Computed values

With DFT (PBEsol), we obtain for the point defect As(Zr) in m-ZrO2 (in the q = -1 charge state) a distance between As and its nearest O neighbour of 1.86 Å, a radial force constant of the shortest As–O pair of 8.4 eV/Å², an interatomic distance r_As–O (2nd nearest O) of 1.87 Å, an As–O stretching force constant for the 2nd nearest O atom of 7.7 eV/Å², an As–O distance (3rd nearest O atom) of 1.90 Å and an As–O stretching force constant for the 3rd nearest O atom of 7.1 eV/Å².
With r2SCAN meta-GGA, we obtain for the point defect As(In) in bixbyite In2O3 (In(S6) site, q = +2) an As–O distance to the 6 nearest O neighbors of 1.89 Å and a longitudinal force constant Φ_L(As–O) for the 6 O atoms nearest to As of 4.1 eV/Å².
Calculations on the point defect As(Ga) in monoclinic Ga2O3 (octahedral Ga site, neutral charge state) with r2SCAN meta-GGA yield a d(As–O) for the 5th–6th nearest O atoms of 2.38 Å and an As–O stretching force constant for the 5th to 6th nearest O atoms of 0.2 eV/Å².
With r2SCAN meta-GGA, we obtain for the point defect As(Sn) in tetragonal rutile SnO2 (in the q = +1 charge state) an As–O distance to the 4 nearest O neighbors of 1.88 Å, a longitudinal force constant Φ_L(As–O) for the 4 O atoms nearest to As of 4.6 eV/Å², a d(As–O) for the 5th–6th nearest O atoms of 1.89 Å and an As–O stretching force constant for the 5th to 6th nearest O atoms of 3.0 eV/Å².